First-principles data

eta6-Cu5Sn4 in C2; DFT-r2SCAN; magnetic moment per atom 0.00 μ_B/atom
hexagonal Ga2InPd3 in P6/mmm, #191; DFT-r2SCAN; magnetic moment per atom 0.00 μ_B/atom
Cd5OS4 in I-4; DFT-HSE06; magnetic moment per atom 0.00 μ_B/atom
tetragonal Ni2SrSi2N in I4/mmm, #139; DFT-r2SCAN; magnetic moment per atom 0.00 μ_B/atom
tetragonal SnKTe2 in I4/mcm, #140; r2SCAN+rVV10; magnetic moment per atom 0.00 μ_B/atom
tetragonal plumbous oxide in P4/nmm, #129; DFT-r2SCAN; magnetic moment per atom 0.00 μ_B/atom
GaAlSb2 in P-4m2; DFT-HSE06; magnetic moment per atom 0.00 μ_B/atom
monoclinic lutetium nickelate in P2_1/c, #14; r2SCAN+U; magnetic moment per atom 0.20 μ_B/atom
monoclinic IrMg2Ge2 in C2/m, #12; DFT-r2SCAN; magnetic moment per atom 0.00 μ_B/atom
orthorhombic Al9La3Li2 in Immm, #71; DFT-r2SCAN; magnetic moment per atom 0.00 μ_B/atom
BiOS in I4/mmm; vdW-DF3-opt2; magnetic moment per atom 0.00 μ_B/atom
trigonal BiInBa in P3m1, #156; r2SCANh; magnetic moment per atom 0.00 μ_B/atom